Computed values

vdW-DF2 predicts that Mo(110) with adsorbed C<sub>2</sub>H<sub>4</sub> and no other surface species or termination layer (associative (non-dissociative) adsorption at 0.89 nm⁻²) (remark: at best metastable, as a reacted form is lower in r2SCAN+rVV10) has a shortest interfacial C-Mo bond, adsorbate C to substrate Mo of 2.25 Å.